First-principles data

Q: What does HSE06 give for the (110) tetragonal Sr$_4$Mg$_5$La surface (P4/mmm) (11.5 Å film)?
A: The work function is 2.80 eV.

Task: estimate the HSE06 result for the (010) monoclinic Ta$_5$Mo$_3$ surface (C2/m) (4.8 Å film).
Answer: work function 3.61 eV

Task: estimate the r2SCAN result for the (100) tetragonal ZrFeNiSi$_2$ surface (I$\bar{4}$m2) (5.6 Å film) (remark: doubtful).
Answer: work function 4.55 eV

Q: What does vdW-DF2 give for Ag substituting for Cd in a sheet of CdI2 (1 in 12)?
A: The work function is 6.33 eV.

Task: estimate the r²SCAN-L result for the (10$\bar{1}$1) rhombohedral Rh$_2$ZnSn$_4$ surface (R$\bar{3}$m) (11.1 Å film).
Answer: work function 4.37 eV

Task: estimate the optB88-vdW result for the (10$\bar{1}$0) hexagonal Y$_2$Rh$_3$Si surface (P6$_3$/mmc) (4.7 Å film).
Answer: work function 3.42 eV

Q: What does HISS give for the (100) tetragonal Hf$_4$RuRh$_3$ surface (I4/mmm) (4.5 Å film)?
A: The work function is 3.99 eV.

Q: What does HSE06 give for a film, in (11$\bar{2}$0) orientation, of SrPdSb (about 9 Å thick (on the ordered crystal's own axes), with As for the outermost Sb)?
A: The work function is 3.69 eV.